Calculations on a (10-11) slab of Mg-Pd-Au compound MgPd3Au3 in P6_3/m, hexagonal (7.6 Å film) with r2SCAN meta-GGA yield a density of states within about 0.2 eV of the Fermi level of 0.313 states/eV per atom.
With r2SCAN meta-GGA, we obtain for Cu4Si (copper silicide) in I4/m, tetragonal a density of states within about 0.2 eV of the Fermi level of 0.251 states/eV per atom.